Calculated properties

According to HSE06 on r2SCAN geometries, an O atom (bonded to 2 In and 2 Zn; to 2 In and 1 Zn without the defect; 2.40 Å from the defect) at interstitial H (charge -1; as H on metal; nearest metals Zn at 1.7 Å, Zn at 1.8 Å, In at 2.2 Å, Zn at 2.5 Å and In at 3.2 Å) in amorphous InGaZnO4 (remark: such values missed their lab check; a learned potential made the glass; usually not the lowest form at this charge) has a ¹⁷O quadrupole coupling C_Q (eQV_zz/h) of -4.26 MHz.